Calculated properties

MgPdAl in Pnma was studied in r²SCAN+rVV10, where its ħω_p,a equals 4.70 eV, its b-axis plasma frequency equals 6.55 eV, its c-axis plasma frequency equals 5.36 eV and its largest principal value of the plasma frequency tensor equals 6.55 eV.

TaCo₅ in Cmmm was studied in r²SCAN+rVV10, where its ħω_p,a equals 4.14 eV, its b-axis plasma frequency equals 2.84 eV, its c-axis plasma frequency equals 4.67 eV and its largest principal value of the plasma frequency tensor equals 4.67 eV.

Within r²SCAN+rVV10, perovskite LaTiO₃ in Pnma is found to have a ħω_p,a of 0.59 eV, a b-axis plasma frequency of 0.49 eV, a c-axis plasma frequency of 0.57 eV and a largest principal value of the plasma frequency tensor of 0.59 eV.

LiSn₃Se₄ in I4/mmm was studied in r²SCAN+rVV10, where its ħω_p,a equals 3.83 eV, its b-axis plasma frequency equals 3.83 eV, its c-axis plasma frequency equals 2.53 eV and its largest principal value of the plasma frequency tensor equals 3.83 eV.

Bi₂InTe₄ in R-3m was studied in r²SCAN+rVV10, where its ħω_p,a equals 2.48 eV, its b-axis plasma frequency equals 2.48 eV, its c-axis plasma frequency equals 2.70 eV and its largest principal value of the plasma frequency tensor equals 2.70 eV.

TlSe-type InGaTe₂ was studied in r²SCAN+rVV10, where its ħω_p,a equals 0.66 eV, its b-axis plasma frequency equals 0.66 eV, its c-axis plasma frequency equals 0.39 eV and its largest principal value of the plasma frequency tensor equals 0.66 eV.

Within r²SCAN+rVV10, BaPd₂Sn in Pmmn is found to have a ħω_p,a of 5.40 eV, a b-axis plasma frequency of 4.61 eV, a c-axis plasma frequency of 0.92 eV and a largest principal value of the plasma frequency tensor of 5.40 eV.

NbAu₃ in P4/mmm was studied in r²SCAN+rVV10, where its ħω_p,a equals 7.16 eV, its b-axis plasma frequency equals 7.16 eV, its c-axis plasma frequency equals 4.61 eV and its largest principal value of the plasma frequency tensor equals 7.16 eV.